Simulation summary

Compound, System, Theory, Remark, Result
amorphous phase of In-Ga-Zn-O with 3:1:2 cation stoichiometry, "Zn atom (bonded to 4 O; 3.56 Å from the defect) at an O vacancy (charge 0; the missing O was bonded to 1 In and 2 Zn; nearest metals Zn at 1.7 Å, Zn at 1.8 Å, In at 1.8 Å, In at 3.2 Å and Ga at 3.5 Å)", HSE06 on r2SCAN geometries, such values missed their lab check; a learned potential made the glass, zinc-67 quadrupolar coupling C_Q -32.7 MHz
amorphous oxide of Ga and Zn in the atomic ratio 1:1, "Zn atom (bonded to 4 O; 3.57 Å from the defect) at an O vacancy with one H 2.2 Å away (charge -1; as H on metal; the missing O was bonded to 2 Ga and 2 Zn; the metals nearest to the vacant site are Ga at 1.4 Å, Ga at 1.6 Å, Zn at 2.1 Å, Zn at 2.6 Å and Zn at 2.7 Å)", HSE06 on r2SCAN geometries, such values missed their lab check; a learned potential made the glass; metals trap two of the electrons, zinc-67 quadrupolar coupling C_Q -13.3 MHz
amorphous Ga-Zn oxide (Ga:Zn = 1:2), "Zn atom (bonded to 4 O; 3.40 Å from the defect) at interstitial H (charge -1; as a hydroxyl; nearest metals Zn at 2.4 Å, Zn at 2.4 Å, Zn at 2.4 Å, Zn at 2.7 Å and Ga at 2.9 Å)", r2SCAN, "such values missed their lab check; a learned potential made the glass; it may ionize in a larger cell; metals trap two of the electrons, and in HSE06 such forms are almost never as stable as charge +1; includes a lasting rearrangement of the glass", zinc-67 quadrupolar coupling C_Q 14.2 MHz; EFG asymmetry parameter η 0.60
amorphous phase of In-Ga-Zn-O with 2:1:3 cation stoichiometry, "Zn atom (bonded to 4 O; 3.08 Å from the defect) at an O vacancy holding one H (charge -1; as H on metal; the missing O was bonded to 2 In and 2 Zn; nearest metals Zn at 1.5 Å, In at 1.7 Å, Zn at 2.1 Å, In at 2.5 Å and In at 3.5 Å)", r2SCAN, "such values missed their lab check; a learned potential made the glass; it may ionize in a larger cell; metals trap two of the electrons, and in HSE06 such forms are almost never as stable as charge +1", zinc-67 quadrupolar coupling C_Q -21.3 MHz; EFG asymmetry parameter η 0.38
amorphous phase of In-Ga-Zn-O with 1:3:6 cation stoichiometry, "Zn atom (bonded to 4 O at 1.93 to 2.11 Å), melt-quench model no. 8, without defects", HSE06 on r2SCAN geometries, such values missed their lab check; a learned potential made the glass, zinc-67 quadrupolar coupling C_Q -24.9 MHz
amorphous oxide of Ga and Zn in the atomic ratio 2:1, "Zn atom (bonded to 3 O; to 4 O without the defect; 1.75 Å from the defect) at an O vacancy (charge 0; the missing O was bonded to 2 Ga and 1 Zn; nearest metals Ga at 1.6 Å, Zn at 1.8 Å, Ga at 2.3 Å, Ga at 2.5 Å and Zn at 3.4 Å)", HSE06 on r2SCAN geometries, such values missed their lab check; a learned potential made the glass, zinc-67 quadrupolar coupling C_Q 11.0 MHz
amorphous oxide of In and Zn in the atomic ratio 1:3, "Zn atom (bonded to 4 O; 2.90 Å from the defect) at an O vacancy (charge 0; the missing O was bonded to 2 In and 2 Zn; nearest metals In at 1.5 Å, In at 2.0 Å, Zn at 2.5 Å, Zn at 2.9 Å and Zn at 3.0 Å)", HSE06 on r2SCAN geometries, such values missed their lab check; a learned potential made the glass; includes a lasting rearrangement of the glass, zinc-67 quadrupolar coupling C_Q -17.2 MHz
amorphous oxide of Ga and Zn in the atomic ratio 1:5, "Zn atom (bonded to 3 O; to 4 O without the defect; 3.00 Å from the defect) at interstitial H (charge -1; as H on metal; nearest metals Zn at 1.6 Å, Zn at 1.8 Å, Zn at 3.0 Å, Zn at 3.0 Å and Zn at 3.2 Å)", r2SCAN, such values missed their lab check; a learned potential made the glass; usually not the lowest form at this charge, zinc-67 quadrupolar coupling C_Q 50.3 MHz; EFG asymmetry parameter η 0.22